First-principles data

SevenNet-l3i5+D3(BJ) (machine-learned potential) predicts that SnPbI$_4$ [P2/m] has a formation energy referenced to the P$\bar{3}$m1 phases of PbI$_2$ and SnI$_2$ of 0.942 meV atom⁻¹.